Calculated properties

Task: estimate the binary-encounter-Bethe (BEB) theory on Hartree-Fock orbitals with an ωB97M-V threshold result for gaseous SOI2 (name: diiodooxosulfur) (remark: not checked against measurements).
Answer: ⟨σ<sub>ion</sub> v⟩ for Maxwellian electrons at kT_e = 2 eV 5.5e-16 m³/s

Q: What does r2SCAN+rVV10 give for a polar o-phase (Pca21) ZrO<sub>2</sub> (001) film with 6 layers of metal ions and vacuum on both sides (polarization along c, 1×2 surface cell, positive and negative polar surfaces bearing 2 OH⁻ and 2 H⁺ respectively, Y-doped (2 on Zr sites, with 1 O vacancy, per 53 Å² cell), dopants in the surface cation layer on the positive side) (remark: not checked against measurements; includes a lasting rearrangement of the host)?
A: The average bond-vector distortion on doping, cation layer 1 counted from the P⁺ face is 0.74 Å, the average bond-vector distortion on doping, cation layer 2 counted from the P⁺ face is 0.27 Å, the average bond-vector distortion on doping, cation layer 3 counted from the P⁺ face is 0.08 Å, the average bond-vector distortion on doping, cation layer 4 counted from the P⁺ face is 0.03 Å, the average bond-vector distortion on doping, cation layer 5 counted from the P⁺ face is 0.02 Å and the average bond-vector distortion on doping, cation layer 6 counted from the P⁺ face is 0.01 Å.

Q: What does r2SCAN+rVV10//rev-vdW-DF2 give for O<sub>2</sub>(ads) → 2 O(ads) on Rh(211) with 7.5 preadsorbed O atoms per nm² (simulation cell of 1.07 nm² in the surface plane) (remark: the same calculation in rev-vdW-DF2 missed its lab check on clean surfaces' barriers; an adsorbed state may be short-lived; the layer rearranges into a higher form than its reference, and a lower one may exist; no saddle, as the path falls straight to the products; the slab's lower magnetic state isn't used; the top lies below the separated reactants or products)?
A: The activation energy along the proposed path, from the adsorbed reactant is -0.02 eV.

Task: estimate the r2SCAN on HSE06 geometries result for an Al monovacancy adjacent to a Hf atom occupying an Al lattice site (V<sub>Al</sub>–Hf<sub>Al</sub>) in theta-aluminum(III) oxide (charge -1, spin 1/2, on the Al site with 4 O at a mean 1.77 Å and the Al site with 6 O at a mean 1.93 Å, about Cs symmetry, nucleus: Al with 6 O at 1.84 to 1.97 Å, part of the defect, 3.48 Å from the atom with the most spin).
Answer: ²⁷Al nuclear quadrupole coupling constant (NQCC) 3.64 MHz and site spin magnetisation (Voronoi-cell integration) 0.000 electrons

Task: estimate the HSE06 on r2SCAN geometries result for an O atom (bonded to 2 In and 1 Zn at 1.93 to 2.11 Å) in amorphous In-Zn oxide (In:Zn = 5:1) (defect-free, quenched sample 7) (remark: such values missed their lab check; a learned potential made the glass).
Answer: ¹⁷O quadrupole coupling C_Q (eQV_zz/h) 5.85 MHz

Q: What does r2SCAN+rVV10 give for the reaction O-Hf(C5H5)(NMe2)2* + H2O → O-Hf(C5H5)(NMe2)(OH)* + HNMe2 (co-reactant's ligand exchange; following O-H* + HfCp(NMe2)3 → O-Hf(C5H5)(NMe2)2* + HNMe2; the grafted Hf is bonded to two O of the surface) on amorphous InGaZnO<sub>4</sub> surface bearing 6.9 OH groups per nm² (1.16 nm² slab cell) (remark: one patch of a glass that a learned potential made)?
A: The Hf-O bond length of the newly formed bond in the product is 2.01 Å.

Q: What does DD-PBE0 on HSE06 geometries give for a Co atom occupying an Al lattice site (Co<sub>Al</sub>) in w-aluminium nitride (charge -2, spin 1, about C1 symmetry, nucleus: N with 4 Al at 1.88 to 1.90 Å, 3.14 Å from the atom with the most spin)?
A: The ¹⁴N isotropic hyperfine coupling constant is 2.04 MHz, the ¹⁴N anisotropic hyperfine constant b (A∥ = a + 2b) is 0.39 MHz, the e²Qq/h (¹⁴N) is -0.07 MHz and the site spin magnetisation (Voronoi-cell integration) is 0.012 electrons.

Task: estimate the r2SCAN molecular dynamics result for the recoil ejection of SiCl from the surface of chlorine-terminated silicon (100) in the 2×1 reconstruction (one Cl at each end of every dimer) (kick 50° from the outward normal at a random open azimuth to the group SiCl as a whole, which has 3 Si-Si bonds to the surface and whose Si lies 1.94 Å below the highest atom, 1.18 nm² cell at 0 K, one trajectory after a recoil of 8.587 eV, the departing fragment being the kicked atoms with any ligands that hung on them, less any that have broken away) (remark: may be off, as the trajectory didn't conserve energy well).
Answer: Δz of the departing fragment at 589.18 fs 3.51 Å

Q: What does ωB97X-D3(BJ) give for gaseous Ru(N(SiH3)2)Cp(CO)2?
A: The net dipole moment is 5.28 D.

Q: What does HSE06 on r2SCAN geometries give for a Ga atom (bonded to 4 O at 1.83 to 1.93 Å) in a-InGaO (In:Ga = 2:1) (pristine structure from quench run 6) (remark: such values missed their lab check; a learned potential made the glass)?
A: The C_Q (e²qQ/h) of ⁷¹Ga is 28.3 MHz.

Task: estimate the PBEsol on rescaled r2SCAN geometries result for Cl at a vacancy trap on the C sublattice of hafnium(IV) carbide (space group Fm-3m) (Cl coordinated by 6 Hf, vacancy formation energy included, Cl referenced to Cl<sub>2</sub> gas and removed C to elemental C) (remark: not checked against measurements).
Answer: solution energy without ZPE correction 0.31 eV and energy of dissolution (r2SCAN ZPVE included) 0.36 eV

Q: What does binary-encounter-Bethe (BEB) theory on G0W0 levels//ωB97X-D3(BJ) give for gaseous TiHCl2 (name: dichlorohydridotitanium) (remark: not checked against measurements)?
A: The ⟨σ<sub>ion</sub> v⟩ for Maxwellian electrons at kT_e = 2 eV is 2.2e-16 m³/s, the ⟨σ<sub>ion</sub> v⟩ for Maxwellian electrons at kT_e = 3 eV is 2.1e-15 m³/s, the ⟨σ<sub>ion</sub> v⟩ for Maxwellian electrons at kT_e = 5 eV is 1.5e-14 m³/s and the ⟨σ<sub>ion</sub> v⟩ for Maxwellian electrons at kT_e = 10 eV is 7.8e-14 m³/s.

Q: What does r2SCAN+rVV10 on r2SCAN geometries give for an Ni atom dissolved interstitially in amorphous Zr<sub>2</sub>Al<sub>2</sub>O<sub>7</sub> (q = +1, midgap Fermi level, mean over the most stable site in each supercell) (remark: not checked against measurements; a learned potential made the glass)?
A: The solution energy with bulk nickel as the reference state is 0.93 eV and the solution energy (atomic Ni reference) is -3.92 eV.

Q: What does r2SCAN meta-GGA give for germanium at the coincidence-lattice interface of copper (111) with the titanium-terminated (111) face of TiN (one solute per 0.66 nm² of interface, lattice-matched at 4:3 surface cells with a 30° twist, mismatch strain of -2.4% and -2.4% taken up by TiN) (remark: this method missed its lab check; an idealized interface, with no sites tried inside the TiN; the conductor would break within itself first)?
A: The change in Griffith work of interfacial separation per solute atom (Rice-Wang, negative if embrittling), solute on the TiN fracture surface is -0.27 eV and the change in work of separation per unit area, solute on the TiN fracture surface is -0.07 J m⁻².

Task: estimate the binary-encounter-Bethe (BEB) theory on G0W0 levels//ωB97X-D3(BJ) result for gaseous Pd(OAc) (name: (acetato)palladium) (remark: not checked against measurements).
Answer: electron-impact total ionization cross section (TICS) at 70 eV 14.9 Å², electron-impact total ionization cross section (TICS) at 100 eV 14.9 Å², electron-impact total ionization cross section (TICS) at 200 eV 12.5 Å², electron-impact total ionization cross section (TICS) at 500 eV 7.69 Å² and electron-impact total ionization cross section (TICS) at 1000 eV 4.75 Å²

Q: What does harmonic transition-state theory on RPBE//rev-vdW-DF2 give for the reaction NH<sub>3</sub>* + I* → NH<sub>2</sub>* + HI* on Al-terminated Ni<sub>2</sub>Al<sub>3</sub>(10-11) (remark: the path's real top is probably higher; only an estimate, as no saddle converged)?
A: The log10 k<sub>fwd</sub> (s⁻¹ per site, unit coverages) at 200 °C is -6.0, the log10 k<sub>fwd</sub> (s⁻¹ per site, unit coverages) at 300 °C is -2.6, the log10 k<sub>fwd</sub> (s⁻¹ per site, unit coverages) at 400 °C is -0.1 and the log₁₀(k_−1/s⁻¹), reverse step, per site with θ = 1 for each reacting adsorbate, T = 300 °C is 8.2.